[PBEsol] SnSi₅ (#156): V/N = 22.1 Å³ per atom
[GFN1-xTB (tight binding)] In5P2As3 (Cm), at 6 GPa: V/N = 25.2 Å³ per atom